First-principles data

Calculations on a sheet of CdPbO₂ (space group #99) (4 layers) with PBE0@PBE yield a calculated energy band gap of 2.78 eV.
With WC, we obtain for MnFe₂CoNi₂ (space group #10) (remark: doubtful: it includes the strain energy of another functional's geometry) a ΔEf of 0.02 eV atom⁻¹.
With PET-OMat-S (machine-learned potential), we obtain for Ni₃In₂Sb₂ (space group #12) a softest optical mode frequency at q = 0 (negative if unstable) of 84.70 cm-1.
Calculations on Bi₃SbS₂Te₂Se₂ (space group #8) with PBEsol (remark: doubtful: it includes the strain energy of another functional's geometry) yield an E_mix (ref. Bi₃SbS₂Te₄ and Bi₃SbS₂Se₄, both Cm) of -12.84 meV per atom.
With PBEsol, we obtain for the (100) facet of WPtPd (space group #44) (5.5 Å film) an average nearest-neighbor distance of 2.553 Å, a slab thickness d between the centres of the outermost atoms of 4.303 Å and a shortest nearest-neighbor distance of 2.491 Å.
With r2SCAN+D3(BJ), we obtain for a sheet of AlOCl (space group Pmmn) (1 layer) a valence band maximum below the vacuum level of 8.22 eV.
Measurements on HfO2 (phase not stated) find a band gap of 6.0 eV (gate dielectric). Calculations on orthorhombic-I hafnia with PBE yield a calculated energy band gap of 4.06 eV.
With WC, we obtain for Zn substituting for Y (site 2 of 2) in ScInY2O6 (space group R3) (25% Zn) (remark: doubtful: a missing or small moment may come from starting with too little spin, or none) a total magnetic moment per cell of 0.000 μB and a largest local magnetic moment (spin contribution) of 0.000 μB.